LiY(SeO4)2 (I-4) by PBE0 -> electronic permittivity 3.14, lowest optical vibration at Γ -81 cm⁻¹, highest vibration at Γ, with the longitudinal shift 960 cm⁻¹
VPt$_{4}$Cu$_{4}$La$_{16}$Ba$_{7}$O$_{40}$ (C2) by r2SCAN+U (remark: the magnetic order is undecided) -> largest atomic moment 2.10 μB, magnetisation 0.01 T, lead of parallel spins over the best other order -15 meV per magnetic atom
KCdAsO4 (Pnma) by r2SCAN -> volume 14.4 Å³/atom
FeHf$_{3}$N (1 3 1) (Cmcm) by r2SCAN -> surface energy 2.19 J/m2